DFT results

monoclinic aluminum orthoniobate (C2/m) by GGA-PBEsol => electronic contribution to the dielectric constant 4.19, min. optical phonon freq. (Γ point) 120 cm-1, frequency of the highest optical mode at the Γ point (LO–TO splitting included) 1022 cm-1, average frequency of the IR-active modes 349 cm-1
Li$_{4}$SeBr$_{2}$ (R3m) by r²SCAN => electronic contribution to the dielectric constant 3.19
NdV$_{2}$O$_{9}$I (Pbcm) by r²SCAN => electronic contribution to the dielectric constant 4.22, frequency of the lowest-lying optical mode 45 cm-1, frequency of the highest optical mode at the Γ point (LO–TO splitting included) 1025 cm-1, highest principal index of refraction 2.12, maximum principal-axis Born charge Z* for V 5.98 e
Pa$_{3}$NaO$_{8}$ (Cmmm) by r²SCAN => electronic contribution to the dielectric constant 5.17
TlLuF6 (R-3) by r²SCAN => electronic contribution to the dielectric constant 2.32, min. optical phonon freq. (Γ point) 91 cm-1, frequency of the highest optical mode at the Γ point (LO–TO splitting included) 568 cm-1
LiNaCl$_{2}$ (P4/mmm) by r²SCAN => electronic contribution to the dielectric constant 2.58, min. optical phonon freq. (Γ point) 48 cm-1, frequency of the highest optical mode at the Γ point (LO–TO splitting included) 324 cm-1, negative-permittivity bandwidth in the 30–330 cm⁻¹ range 183 cm-1, lowest polar phonon frequency 48 cm-1
TiPdSr$_{2}$O$_{6}$ (P6$_{3}$/mmc) by r²SCAN => electronic contribution to the dielectric constant 6.15, frequency of the lowest-lying optical mode -108 cm-1, frequency of the highest optical mode at the Γ point (LO–TO splitting included) 841 cm-1, highest principal index of refraction 2.62, maximum principal-axis Born charge Z* for Ti 8.18 e
Ba2ScPaO6 (Fm-3m) by r²SCAN => electronic contribution to the dielectric constant 4.31